1. bare (010) surface of NiSi (space group Pnma, b < a and b < c), O atom (bonded to C; one of 4 alike) of intact adsorbed Mo(CO)6, coverage = 0.89/nm2: r2SCAN on r2SCAN+rVV10 geometries (remark: the thin slab distorts; the surface is metastable, as it has a lower form; at best metastable, as a reacted form is lower; a bond of the surface opens) Bader charge of O (ground state) -1.15 e, Bader charge of O (with the core hole, counting its charge) -0.73 e, adsorbate's gain of Bader electrons with the core hole (which overstates the charge transfer) 0.80, range of the initial-state O 1s shifts over the like atoms (highest less lowest) 0.27 eV
2. N(CH3)2 adlayer on the Si-terminated Mo3Si (110) facet, periodic surface cell of 1.35 square nanometres: optB88-vdW//rev-vdW-DF2 (remark: not checked against measurements) mean formation energy per adsorbate (5.2 per nm², against CH4(g), NH3(g) and H2(g)) 1.28 eV, mean formation energy per adsorbate (5.9 per nm², against CH4(g), NH3(g) and H2(g)) 1.48 eV
3. Ir (Fm-3m), interstitial B at the coherent twin boundary on (111): RPBE on r2SCAN geometries (remark: not checked against measurements) segregation energy (on the lowest site in the fault, negative if bound) 0.209 eV, segregation energy (on the lowest site near the fault, negative if bound) 0.044 eV
4. alpha-Al2O3 (R-3c), interstitial H next to interstitial O, charge 0, spin 1/2, about C1 symmetry, nucleus: O with 4 Al at 1.84 to 2.00 Å, 2.18 Å from the atom with the most spin: r2SCAN on HSE06 geometries (remark: this charge is never the stable one) quadrupole coupling eQVzz/h of ¹⁷O 1.84 MHz, net spin on the atom (in its Voronoi cell) 0.049 electrons
5. ZrO2:(Ta,N) in the polar Pca2₁ phase, 12.5% cation-site Ta and 6.25% anion-site N, fully relaxed, one Zr28Ta4O60N4 special quasirandom structure (SQS), single-domain, x_1 along the long axis and x_3 along P, with P referenced to fluorite: r2SCAN meta-GGA (remark: not checked against measurements) elastic constant C11 352 GPa, elastic constant C22 397 GPa, elastic constant C33 398 GPa, elastic constant C23 132 GPa, elastic constant C13 102 GPa, elastic constant C12 130 GPa
6. short-circuited capacitor of tetragonal P4mm PbTiO3(001) with TiN(001) electrodes, 17 cation planes thick, ending in PbO, rock-salt TiN strained to fit the film, abrupt single-domain model, planes counted from the interface that the polarization points away from: r2SCAN+rVV10 (remark: not checked against measurements; the electrode is strained by up to 8.1%) out-of-plane polar cation-anion offset in cation plane 7 0.48 Å, out-of-plane polar cation-anion offset in cation plane 8 0.34 Å, out-of-plane polar cation-anion offset in cation plane 9 0.48 Å, out-of-plane polar cation-anion offset in cation plane 10 0.34 Å, out-of-plane polar cation-anion offset in cation plane 11 0.47 Å, out-of-plane polar cation-anion offset in cation plane 12 0.34 Å
7. amorphous HfO2 with a surface OH density of 6.7 nm⁻², surface Hf atom (bonded to 6 O, and to O of the adsorbate; 3.0 Å below the adsorbate-free surface's top heavy atom) beside intact adsorbed MeOH, coverage = 0.84/nm2: PBEsol ΔSCF on r2SCAN+rVV10 geometries (remark: its lab check passed, but had no case like this; one small patch, and a learned potential made the glass; less sure for a transition metal in a compound) core-level Hf 4f7/2 binding-energy shift (relative to the substrate's own line) 0.36 eV
8. InGaZnO4 in the amorphous phase, O atom (bonded to 5 Zn; 3.06 Å from the defect) at interstitial H (charge -1; as a hydroxyl; nearest metals Zn at 2.5 Å, Ga at 2.7 Å, Zn at 2.7 Å, In at 2.8 Å and Zn at 2.8 Å): r2SCAN meta-GGA (remark: such values missed their lab check; a learned potential made the glass; metals trap two of the electrons, and in HSE06 such forms are almost never as stable as charge +1; includes a lasting rearrangement of the glass) quadrupole coupling C_Q of ¹⁷O 1.74 MHz, field-gradient asymmetry η 0.47
9. two-atom system of uncharged Cl and As in free space, lowest electronic state found, classical scattering, repulsive part of the potential, As projectile on a stationary Cl target, lab-frame energy: scalar-relativistic r2SCAN (remark: not checked against measurements) nuclear stopping cross section (at 311 eV) 498 eV Å², nuclear stopping cross section (at 934 eV) 865 eV Å², nuclear stopping cross section (at 3113 eV) 1430 eV Å², nuclear stopping cross section (at 9340 eV) 2070 eV Å²
10. bare W(110), reaction C4H10O3P* + H2 → BuPO3H2 + H* at a full inhibitor layer of butylphosphonic acid (bound by BuPO3H2 → PC4H10O3* + ½ H2; 5.4 per nm²), 1.48 nm² cell, gas at 10 Pa: transition-state theory on r2SCAN+rVV10 (remark: this method missed its lab check on layers' densities and losses; the loss may only thin the layer) log10 of the net rate per site in s⁻¹, ignoring competing reactions (150 °C) -23.5, log10 of the net rate per site in s⁻¹, ignoring competing reactions (250 °C) -16.8, log10 of the net rate per site in s⁻¹, ignoring competing reactions (350 °C) -12.4, log10 of the net rate per site in s⁻¹, ignoring competing reactions (450 °C) -9.2
11. the gas-phase dissociative electron attachment e⁻ + CF2ClI → CFClI⁻ + F: PBE0-D3(BJ)//ωB97X-D3(BJ) (remark: not checked against measurements) thermochemical threshold energy at 0 K 2.51 eV
12. Si(100)-(2×1):H surface (one H per dimer atom) after substitution of Cl for H at 1.7 sites/nm², recoil ejection of Cl from the surface, outermost Cl atom with 1 Cl-Si bond to the surface, 5.013 eV recoil along the outward surface normal, 1.18 nm² cell, 0 K, single trajectory: r2SCAN molecular dynamics kinetic energy of the Cl along the normal (at 10.18 fs) 4.09 eV, kinetic energy of the Cl along the normal (at 22.52 fs) 2.77 eV, kinetic energy of the Cl along the normal (at 35.72 fs) 1.81 eV, kinetic energy of the Cl along the normal (at 55.52 fs) 1.01 eV, kinetic energy of the Cl along the normal (at 77.52 fs) 0.68 eV
13. amorphous multicomponent oxide with In, Ga and Zn cations in a mole ratio of 5:1:6, O atom (of a hydroxyl; neighbours Zn at 2.09 Å (which has 4 O), In at 2.32 Å (6 O), In at 2.39 Å (5 O); H at 0.968 Å; 0.97 Å from the defect) at interstitial H (charge +1; as a hydroxyl; nearest metals Zn at 2.6 Å, In at 2.7 Å, In at 2.7 Å, In at 2.9 Å and Zn at 2.9 Å): LAK with a full core hole on r2SCAN geometries (remark: such values missed their lab check; a learned potential made the glass) shift of the onset of the O K-edge absorption (relative to the same atom without the defect) 1.60 eV, shift of the centroid of the O K-edge absorption (relative to the same atom without the defect) 0.71 eV
14. the gas-phase dissociative electron attachment e⁻ + Rh(acac)(CO) → Rh(CO)⁻ + acac, acac: acetylacetonato: r2SCAN-D4//ωB97X-D3(BJ) (remark: not checked against measurements) thermochemical threshold energy at 0 K 2.28 eV
15. an intermediate of the gas-phase addition MoO2Br2 + HCHO → Mo(HCOO)(OH)Br2, singlet, whose only reacting bonds are the old H-C and the new C-O: ωB97X-D3(BJ) H-C distance (bond that the reaction breaks) 1.10 Å, H-C Mayer bond order (bond that the reaction breaks) 0.93, H-O distance (bond that the reaction forms) 3.87 Å, H-O Mayer bond order (bond that the reaction forms) 0.00, C-O distance (bond that the reaction forms) 1.42 Å, C-O Mayer bond order (bond that the reaction forms) 0.85
16. hydroxylated cubic bixbyite In2O3(111) with 3.4 bridging OH groups per nm², reaction O-H* + O-InMe2* → (O)2InMe* + CH4 (later ligand exchange; following O-H* + InMe3 → O-InMe2* + CH4; the grafted In is bonded to one O and one OH of the surface), 1.78 nm² simulation cell: HSE06-D3(BJ)//r2SCAN+rVV10 (remark: not checked against measurements) reaction energy (to the separated products) 1.03 eV, reaction energy (to the separated products, at the best site found) 0.87 eV, reaction energy (to the adsorbed products, before desorption) 0.82 eV, desorption energy of the gaseous product 0.22 eV
17. SiO on the Al/Sc-terminated (111) surface of Al3Sc: rev-vdW-DF2 shortest bond from adsorbate O to surface Al 1.95 Å, shortest bond from adsorbate O to surface Sc 2.16 Å, shortest bond from adsorbate Si to surface Al 2.51 Å, O-Si bond length within the adsorbate 1.90 Å
18. InF3(01-12), reaction In* + 3 F* + SiCl4(g) → In vacancy + InF2Cl(g) + SiFCl3(g) at a top In atom (originally bonded to 6 F), in-plane supercell area: 1.17 nm2: r2SCAN+rVV10 (remark: this method missed its lab check on which materials etch) overall reaction energy per atom removed 3.89 eV
19. P21/c monoclinic phase of ZrO2 with La dopants on 6.25% of cation sites and Nb co-dopants on 6.25%, fully relaxed, single Zr28La2Nb2O64 SQS: HSE06 on r2SCAN+rVV10 geometries (remark: not checked against measurements) highest filled level relative to the polar Pca21 phase's (aligned at the anions) -0.02 eV, lowest empty level relative to the polar Pca21 phase's (aligned at the anions) -0.07 eV
20. fluorinated monoclinic ZrO2(-111), with 18.0 F per nm², etch step *ZrF4 + *O + HF(g) + H2O(g) → *ZrF4-F + *O-H + H2O(g) (HF splitting its H-F bond over ZrF4 and O, with H2O as the proton's relay), at a site with one Zr that starts bonded to O at 1.97, O at 1.99, O at 2.24, F at 2.02, F at 2.07, F at 2.16 and F at 2.36 Å, 1.33 nm² cell: r2SCAN+rVV10 (remark: not checked against measurements; an adsorbed atom ends beneath the surface; other bonds change too; the surface is metastable, as it has a lower form) reaction energy (from the separated reactants to the separated products, at the best site found) 0.02 eV
21. CoSi (P213), F on Si's site: RPBE (remark: it's magnetic in only some functionals) local magnetic moment of the F defect atom along the cell's 0.05 μB
22. HfO2 with the monoclinic P21/c structure, Cd acceptors on 6.25% of the cation sublattice, O-site vacancies (3.12%) providing charge compensation, fully relaxed, single Hf30Cd2O62 SQS: HSE06 on r2SCAN+rVV10 geometries (remark: not checked against measurements) calculated band gap (counting any defect levels) 4.8 eV
23. dissociation of adsorbed CH3CHC(O)CHCHCHCH into adsorbed CH3CHC(O)CHCHCHC and H on Rh(111): optB88-vdW//rev-vdW-DF2 (remark: not checked against measurements) reaction energy (each species adsorbed separately) -0.05 eV
24. InAs:Ge (F-43m, N_Ge = 2.8×10²⁰ cm⁻³, 1.56% of In sites), periodically repeated neutral impurity, at the pure host's r2SCAN+rVV10 lattice constants, SOC not included: r2SCAN meta-GGA (remark: not checked against measurements) Fermi level above the conduction band edge (undoped host with as many electrons in rigid bands) 1.201 eV, density of states at the Fermi level (undoped host with as many electrons in rigid bands) 1.8e+21 per eV per cm³
25. bare TiN(100), reaction MoOCl4 → MoOCl3* + Cl* at a full inhibitor layer of butanal (bound by butanal → C4H7O* + ½ H2; 5.6 per nm²), less one molecule per cell,, 1.78 nm² cell: rev-vdW-DF2//r2SCAN+rVV10 (remark: not checked against measurements; from a constrained structure, not a true saddle) transition-state energy (relative to the separated reactants) -2.31 eV, shift of the transition-state energy by the inhibitor (inhibited less uninhibited surface, each at its best site) 2.15 eV
26. amorphous In-Ga-Zn oxide (In:Ga:Zn = 1:1:2), 90 O atoms, defect-free, quenched sample 3: r2SCAN meta-GGA (remark: not checked against measurements; a learned potential made the glass) standard deviation over atoms of the initial-state O 1s shift 0.37 eV, lowest initial-state O 1s binding-energy shift (relative to their mean) -0.82 eV, highest initial-state O 1s binding-energy shift (relative to their mean) 0.84 eV
27. hydrogen-covered germanium (001) 2×1 surface, reaction GeH4(g) + H* → GeH3* + H2(g) (exchange with a surface group; the molecule's Ge atom gives one of its own H atoms to the leaving group, and takes the surface's) at a surface Ge atom, 2.56 nm² simulation cell: ωB97M-V//r2SCAN+rVV10 (remark: not checked against measurements; a lower path may exist) activation barrier (from the adsorbed state) 2.26 eV, transition-state energy (relative to the separated reactants) 1.97 eV, reverse barrier (from the adsorbed products) 2.46 eV, overall barrier (largest rise from any state to a later one, desorption included) 2.26 eV
28. H_i in an m-HfO2(001) stack with Ti3AlC(001) electrodes on both sides, interface 1, 1.8 Å from the electrode's surface plane, 7.5×10¹³ /cm²: r2SCAN meta-GGA (remark: one site in one model; not checked against measurements) formation energy at the electrode's Fermi level (against H2 molecules) -0.62 eV
29. the gas-phase dissociative electron attachment e⁻ + ScBr3 → ScBr2 + Br⁻: B2GP-PLYP-D3(BJ)//ωB97X-D3(BJ) (remark: not checked against measurements) thermochemical threshold energy at 0 K 1.37 eV
30. halite-type AlN with scandium replacing 25% of the host cations, fully relaxed, single Al36Sc12N48 SQS: DFT-LDA lattice constant a 4.136 Å
31. clean Ru(0001) surface, reaction C3H7O* → C3H6O + H* at a full inhibitor layer of isopropanol (bound by iPrOH → C3H7O* + ½ H2; 3.8 per nm²), 1.57 nm² periodic slab model: transition-state theory on r2SCAN+rVV10 (remark: this method missed its lab check on layers' densities and losses; a higher saddle may lie on the way; the loss may only thin the layer) log10 of the net rate per site in s⁻¹, ignoring competing reactions (150 °C) 4.2, log10 of the net rate per site in s⁻¹, ignoring competing reactions (250 °C) 5.9, log10 of the net rate per site in s⁻¹, ignoring competing reactions (350 °C) 7.1, log10 of the net rate per site in s⁻¹, ignoring competing reactions (450 °C) 8.0
32. oxygen vacancy in 3:1:2 amorphous In-Ga-Zn oxide (In:Ga:Zn cation ratio), mean of the values at the individual sites: HSE06 (relaxed in HSE06) + transition-state theory with r2SCAN prefactors (remark: a learned potential made the glass; not checked against measurements) log10 of the lowest-barrier hop's rate per second (charge +2, the vacancy moves, at 100 °C) 4.0, log10 of the lowest-barrier hop's rate per second (charge +2, the vacancy moves, at 250 °C) 6.5, log10 of the lowest-barrier hop's rate per second (charge +2, the vacancy moves, at 400 °C) 8.0